Formula	Functional	Remark	Minimum energy thermochemically required for the reaction at 0 K [eV]
dissociative electron attachment to gas-phase CClBr2 yielding Br⁻ and CClBr	PBE0-D3(BJ)//ωB97X-D3(BJ)	not checked against measurements	-0.77
the gas-phase dissociative ionization e⁻ + CH3F → CH2F + H⁺ + 2 e⁻	B2GP-PLYP-D3(BJ)//ωB97X-D3(BJ)	this method's mean absolute error is over its lab check's limit	17.77
the gas-phase dissociative ionization e⁻ + Ge(SH)4 → Ge(SH)3 + SH⁺ + 2 e⁻	PBE0-D3(BJ)//ωB97X-D3(BJ)	not checked against measurements	13.38
the gas-phase dissociative electron attachment e⁻ + NiCl2(NHMe2) → NiCl(NHMe2) + Cl⁻	B2GP-PLYP-D3(BJ)//ωB97X-D3(BJ)	not checked against measurements	-0.62